First-principles data

protolytic elimination of HCl from SiHCl<sub>3</sub> + HCOOH to form SiHCl<sub>2</sub>OCHO in the gas phase by transition-state theory with Eckart tunneling on CCSD(T)//ωB97X-D3(BJ) (remark: the same calculation in ωB97M-V missed its lab check on rates) -> log10 of the bimolecular rate constant in cm³/(molecule·s) at 100 °C (high-pressure limit) -25.4, log10 of the bimolecular rate constant in cm³/(molecule·s) at 200 °C (high-pressure limit) -23.2, log10 of the bimolecular rate constant in cm³/(molecule·s) at 300 °C (high-pressure limit) -21.7, log10 of the bimolecular rate constant in cm³/(molecule·s) at 400 °C (high-pressure limit) -20.6
gas-phase reaction Ru2Cl4(CO)6 → Ru2Cl4(CO)5 + CO by a collision-limit estimate on ωB97M-V//PBE0-D3(BJ) with Lindemann falloff (remark: not checked against measurements) -> log10 of the upper limit to the rate constant in s⁻¹ at 300 °C in 100 Pa of N<sub>2</sub> 6.8
β-Si3N4(0001) with 6.0 OH and 6.0 NH per nm², reaction N-H* + Hf(NMe2)4 → N-Hf(NMe2)3* + HNMe2 (Hf(NMe2)4 = tetrakis(dimethylamido)hafnium) at a full inhibitor layer of bis(dimethylamino)dimethylsilane (bound by SiMe2(NMe2)2 + H* → SiC4H12N* + C2H7N; 2.0 per nm²), 1.50 nm² cell, gas at 10 Pa by transition-state theory on ωB97M-V//r2SCAN+rVV10 (remark: not checked against measurements; a surface atom is drawn up, over an unknown barrier; from a constrained structure, not a true saddle; other bonds change too; the slab has a lower form; with estimated vibrations) -> log10 k<sub>fwd</sub> (k<sub>fwd</sub> in s⁻¹, adsorbed reactant) at 250 °C -35.3
gas-phase elimination of atomic chlorine from MgClBr⁺ yielding MgBr⁺ by ωB97M-V//ωB97X-D3(BJ) (remark: not checked against measurements) -> energy of dissociation at 0 K 1.64 eV
the gas-phase dissociative ionization e⁻ + Nb(NtBu)Br3 → Nb(NtBu)Br2 + Br⁺ + 2 e⁻ by B2GP-PLYP-D3(BJ)//ωB97X-D3(BJ) (remark: not checked against measurements) -> thermochemical threshold E<sub>th</sub>(0 K) 15.80 eV
bixbyite In<sub>2</sub>O<sub>3</sub> (No. 206), indium-site magnesium neighboring an oxygen-site vacancy, charge +2, spin 1/2, on the In site with 6 O at a mean 2.19 Å, about C1 symmetry, nucleus: Mg with 5 O at 1.99 to 2.10 Å, part of the defect, 2.03 Å from the atom with the most spin by PBEsol on HSE06 geometries -> ²⁵Mg nuclear quadrupole coupling constant 11.7 MHz, net spin within the atom's Voronoi cell -0.006 electrons
monoclinic HfO2 (P21/c), S on O's site, charge +3, spin 1/2, on the O site with 3 Hf at a mean 2.08 Å, about C1 symmetry, nucleus: O with 3 Hf at 2.06 to 2.15 Å, 2.53 Å from the atom with the most spin by hybrid DFT (HSE06) (remark: this charge is never the stable one) -> ¹⁷O principal hyperfine coupling constant (smallest in magnitude) -12.6 MHz, intermediate-magnitude principal value of the ¹⁷O hyperfine tensor -12.6 MHz, ¹⁷O HFC principal value A<sub>ii</sub> (greatest in magnitude) -55.6 MHz, core-polarisation term of the isotropic ¹⁷O HFCC 11.8 MHz
gas-phase protolysis MoO2Cl2 + HN(CH3)2 → MoO2(N(CH3)2)Cl + HCl by ωB97M-V//ωB97X-D3(BJ) (remark: this method missed its lab check on transition metals' reaction enthalpies) -> ΔH of reaction at 298 K 8.5 kJ mol⁻¹, reaction Gibbs energy Δ<sub>r</sub>G at 100 °C and 1 bar 16.0 kJ mol⁻¹, reaction Gibbs energy Δ<sub>r</sub>G at 200 °C and 1 bar 18.2 kJ mol⁻¹, reaction Gibbs energy Δ<sub>r</sub>G at 300 °C and 1 bar 20.2 kJ mol⁻¹, reaction Gibbs energy Δ<sub>r</sub>G at 400 °C and 1 bar 22.2 kJ mol⁻¹
TiN(100) (clean surface), reaction WF6 → WF5* + F* at a full inhibitor layer of aniline (bound by aniline → C6H6N* + ½ H2; 4.5 per nm²), less one molecule per cell,, 1.78 nm² cell, gas at 10 Pa by transition-state theory on r2SCAN+rVV10 (remark: not checked against measurements; from a constrained structure, not a true saddle; the rate leaves out the wait in a deeper state, so may be far too fast; the top may be a constrained point on the way into the layer; with estimated vibrations) -> lg(k<sub>rev</sub>/s⁻¹), T = 400 °C -11.2, log10 γ (γ = reaction probability per collision) at 400 °C -0.9
gas-phase reaction [Mg(vinyl)2]2 → 2 Mg(vinyl)2 by a collision-limit estimate on CCSD(T)//PBE0-D3(BJ) (remark: not checked against measurements) -> log₁₀ of the upper-bound high-pressure-limit rate coefficient in s⁻¹ at 200 °C 3.9, log₁₀ of the upper-bound high-pressure-limit rate coefficient in s⁻¹ at 300 °C 6.6, log₁₀ of the upper-bound high-pressure-limit rate coefficient in s⁻¹ at 400 °C 8.6
melt-quenched amorphous InGaZnO<sub>4</sub> (quench rate 270 K/ps), Ga atom (bonded to 4 O; 2.80 Å from the defect) at interstitial H (charge -1; as a hydroxyl; nearest metals Ga at 2.5 Å, Ga at 2.6 Å, Zn at 2.6 Å, Ga at 2.8 Å and Zn at 2.9 Å) by DFT (r2SCAN) (remark: not checked against measurements; a learned potential made the glass; it may ionize in a larger cell; metals trap two of the electrons, and in HSE06 such forms are almost never as stable as charge +1; without the cell's charged background, about 0.2 eV higher per unit of positive charge; with the core hole its sign may differ) -> Ga 1s binding energy shift in the initial-state approximation, relative to the Ga mean in the pristine film 0.01 eV, defect-induced initial-state shift in the Ga 1s binding energy of the same atom 0.03 eV
TiN(001)/monoclinic ZrO<sub>2</sub>(010)/TiN(001) capacitor with excess oxygen (5.5 atoms/nm²), Zr atom (bonded to 7 O at 2.09 to 2.39 Å; 2.3 Å from the defect's centre; 3.1 Å into the monoclinic ZrO2(010) from the electrode's outer plane) at an O vacancy (2.0 Å into the monoclinic ZrO2(010) from the electrode's outer plane) in a stack by PBEsol ΔSCF on r2SCAN geometries (remark: atoms' shifts narrowly missed their lab check; one small model of the interface; includes a wider rearrangement of the stack; atoms move off their sites; the defect has rebonded away from its first site; a final state screened by an electron from the metal, up to 1 eV under the poorly screened one; the shift's zero is unsure by a few tenths of an eV) -> Zr 3d core-level binding-energy shift ΔE<sub>B</sub> from the mean peak position 3 to 5.5 Å from the metal in monoclinic ZrO<sub>2</sub>(010) with the defect absent 0.12 eV, initial-state component of the Zr 3d CLS vs. the mean line in pristine m-ZrO<sub>2</sub>(010) at 3–5.5 Å from the metal 0.34 eV, Zr 3d final-state shift relative to the mean line of defect-free monoclinic ZrO<sub>2</sub>(010) between 3 and 5.5 Å from the metal -0.22 eV
gas-phase reaction AsH2(tBu) + HF → AsH2F + isobutane by PBE0-D3(BJ) -> enthalpy change of the reaction at 298 K -12.1 kJ mol⁻¹, reaction entropy change at 298 K, 1 bar 21 J/(mol K)
amorphous In-Ga-Zn oxide (In:Ga:Zn = 10:1:1), O atom (bonded to 3 In and 1 Zn at 1.98 to 2.39 Å), defect-free, quenched sample 1 by LAK on r2SCAN geometries (remark: such values missed their lab check; a learned potential made the glass) -> ¹⁷O C_Q -2.10 MHz
bare RuAl(110), Ru atom (bonded to 10 C) of intact adsorbed RuCp2, coverage 1.00 per nm² by RPBE ΔSCF on r2SCAN+rVV10 geometries (remark: its lab check passed, but had no case like this; its calibration, in a metal, may not carry over; at best metastable, as a reacted form is lower; a charge-transfer final state, so the main line may lie higher; less sure for a transition metal in a compound) -> Ru 3d5/2 core-level binding energy relative to E<sub>F</sub> (calibrated against one experimental peak) 280.40 eV
amorphous SiBCN with 8% H (modelled as Si28B24N54C8H10), one CH4 molecule, at one cell's bottleneck, in a ring of 4 Si, 3 B and 7 N atoms, centred 1.54 Å from the nearest atom of the undisturbed glass, closest contact H to B 1.56 Å by PBE0-D3(BJ) on r2SCAN+rVV10 geometries (remark: not checked against measurements; the glass is a bond-switching model; for the intact gas, which may also react with the glass; counted from a lower form of the glass) -> E<sub>a</sub> for diffusion (highest transition state on the easiest route through the glass vs. the most stable site) 4.81 eV